titanium in P6_3/mmc, #194, He at an interstitial site, under 1 bar of He, if no compound forms by r2SCAN (remark: not checked against measurements) → log₁₀ c_eq (dissolved He atoms per host atom, T = 100 °C) -45.6, log₁₀ c_eq (dissolved He atoms per host atom, T = 400 °C) -28.0, log₁₀ c_eq (dissolved He atoms per host atom, T = 800 °C) -19.8